DFT results

Formula  Case  Method  Remark  Result
amorphous Al2O3 with 7.2 OH/nm²  reaction O-H* + RuCpEt(CO)2 → O-RuEt(CO)2* + CpH (RuCpEt(CO)2 = dicarbonyl(cyclopentadienyl)(ethyl)ruthenium), supercell area of 1.11 nm²  r2SCAN+rVV10  this method missed its lab check on barriers; a higher saddle may lie on the way; includes a surface proton's move; one patch of a glass that a learned potential made; the slab has a lower form  activation barrier relative to the adsorbed state 1.28 eV
dehydrated amorphous SiO2 surface exposing strained silicon atoms and bearing 1.4 free OH groups per square nanometer  C atom (in C3H8N; bonded to 3 H and N) of reacted Zr(NEtMe)4 (split into C9H24N3Zr (on O and Si) and C3H8N (on Si)), 0.69 nm⁻² coverage  HSE06 ΔSCF on r2SCAN+rVV10 geometries  not checked against measurements; one small patch, and a learned potential made the glass; the surface is metastable, as it has a lower form; other products may be lower  C 1s core-electron binding energy shift ΔCEBE relative to C with 3 H and N as bonded neighbours in Zr(NEtMe)4 vapour -0.51 eV
yttrium and tantalum co-doped tetragonal-phase ZrO2 (P42/nmc), at 3.12% and 3.12% of cation sites, respectively  fully relaxed, single Zr30YTaO64 SQS  PBEsol  not checked against measurements  shortest pseudocubic lattice parameter 5.072 Å; bpc (apc ≤ bpc ≤ cpc) 5.076 Å; length of the longest pseudocubic cell edge 5.183 Å
I loss from cyclo[CH(SiI2)CHCHCHCH]* to the surface, giving cyclo[CH(SiI)CHCHCHCH]* + I*, on Ni/Si-terminated NiSi(111)  -  optB88-vdW//rev-vdW-DF2  not checked against measurements  reaction energy at infinite separation of the adsorbed species -0.26 eV